transition-state theory on rev-vdW-DF2//r2SCAN+rVV10 run on clean W(110) surface, HfCl4 adsorbed on a full inhibitor layer of 1,2-ethanedithiol (bound by ethanedithiol → C2H5S2* + ½ H2; 3.4 per nm²), less one molecule per cell,, 1.48 nm² cell, gas at 10 Pa (remark: not checked against measurements; with estimated vibrations) finished: log10 of the equilibrium fractional coverage by the intact molecule, ignoring reactions (250 °C) = 0.0
transition-state theory on rev-vdW-DF2//r2SCAN+rVV10 run on Ru(0001), with a quarter layer of O in hcp hollows (2×2), tricarbonyl(trimethylenemethane)ruthenium adsorbed on a full inhibitor layer of (dimethylamino)trimethylsilane (bound by SiMe3(NMe2) → SiC3H9* + C2H6N*; 1.1 per nm²), less one molecule per cell,, 1.76 nm² cell, gas at 10 Pa (remark: not checked against measurements; with estimated vibrations) finished: log10 of the equilibrium fractional coverage by the intact molecule, ignoring reactions (250 °C) = 0.0
transition-state theory on HSE06-D3(BJ)//r2SCAN+rVV10 run on amorphous SiO2 surface with an OH density of 4.1 nm⁻², Mo(CO)6 adsorbed on a full inhibitor layer of octylphosphonic acid (bound by OctPO3H2 + OH* → PC8H18O3* + H2O; 4.1 per nm²), 1.45 nm² cell, gas at 10 Pa (remark: not checked against measurements; one patch of a glass that a learned potential made; the slab has a lower form; with estimated vibrations) finished: log10 of the equilibrium fractional coverage by the intact molecule, ignoring reactions (250 °C) = -8.3
transition-state theory on r2SCAN+rVV10 run on clean Cu(111) surface, (1-ethyl-1,4-cyclohexadiene)(ethylbenzene)ruthenium adsorbed on a full inhibitor layer of 3-hexyne (bound by hexyne → C6H9* + ½ H2; 2.7 per nm²), less one molecule per cell,, 1.48 nm² cell, gas at 10 Pa (remark: not checked against measurements; with estimated vibrations) finished: log10 of the equilibrium fractional coverage by the intact molecule, ignoring reactions (250 °C) = -5.5
transition-state theory on r2SCAN+rVV10 run on clean amorphous HfO2, tetrakis(dimethylamido)hafnium adsorbed on a full inhibitor layer of butanethiol (bound by BuSH → C4H9S* + H*; 0.8 per nm²), 1.19 nm² cell, gas at 10 Pa (remark: not checked against measurements; one patch of a glass that a learned potential made; with estimated vibrations) finished: log10 of the equilibrium fractional coverage by the intact molecule, ignoring reactions (250 °C) = 0.0
transition-state theory on optB88-vdW//r2SCAN+rVV10 run on TiN(100) (clean surface), bis(ethylcyclopentadienyl)ruthenium adsorbed on a full inhibitor layer of p-toluidine (bound by toluidine → C7H8N* + ½ H2; 5.6 per nm²), less one molecule per cell,, 1.78 nm² cell, gas at 10 Pa (remark: not checked against measurements; with estimated vibrations) finished: log10 of the equilibrium fractional coverage by the intact molecule, ignoring reactions (250 °C) = -6.1